1. Ge4SSe3 (space group P21/m): r2SCAN+rVV10 K_0 29 GPa
2. BaBiLi (space group P63/mmc): vdW-DF-cx K_0 29 GPa
3. Pb6Se5 (space group C2/m): GGA-PBEsol K_0 38 GPa
4. ScZn2Zr (space group Fm-3m): PET-MAD-S 1.6 (machine-learned potential) K_0 81 GPa
5. CoRhScSn (space group Pmmm): r²SCAN K_0 145 GPa
6. AlGaInSe3 (space group Cm): PET-OMAD-S+D3(BJ) (machine-learned potential) K_0 33 GPa
7. Cs2InBr5 (space group P4/mmm): HSE K_0 9 GPa
8. As4GaIn4N (space group I-4): PET-OMat-S (machine-learned potential) K_0 59 GPa
9. Al5Co2Pt2Ru (space group Amm2): PET-OMat-S (machine-learned potential) K_0 182 GPa
10. AsCs2P3Ru4 (space group Amm2): r²SCAN K_0 53 GPa
11. La3GaO (space group P4/mmm): GGA-PBEsol K_0 59 GPa
12. ordered GeTe0.75Se0.25 (space group Pm-3m): rev-vdW-DF2 K_0 52 GPa
13. In5GaP4Sb2 (space group Cm): MACE-MPA-0 (machine-learned potential) K_0 55 GPa
14. V2RhPt3 (space group Pmm2): GGA-PBEsol K_0 276 GPa
15. FeNb2S6 (space group Cm): r2SCAN+D3(BJ) K_0 52 GPa
16. Ga2Se5 (space group I4/m): PET-MAD-S 1.6 (machine-learned potential) K_0 25 GPa
17. AlCoCuRu (space group F-43m): GGA-PBEsol K_0 202 GPa
18. Cu4LaSi4Y (space group Cmmm): MACE-MPA-0 (machine-learned potential) K_0 107 GPa
19. Pt2Co3Ni2Al7 (space group P2/m): SevenNet-l3i5 (machine-learned potential) K_0 178 GPa
20. InMg2Y3 (space group P-3m1): GGA-PBEsol K_0 52 GPa
21. HfNbCSn (space group P-3m1): MACE-MPA-0 (machine-learned potential) K_0 171 GPa
22. InPd6Sn (space group P-6m2): MACE-MPA-0 (machine-learned potential) K_0 136 GPa
23. Ag7AuCu (space group Cm): EAM (force field) K_0 111 GPa
24. AuGa5Ti6 (space group Immm): GGA-PBEsol K_0 136 GPa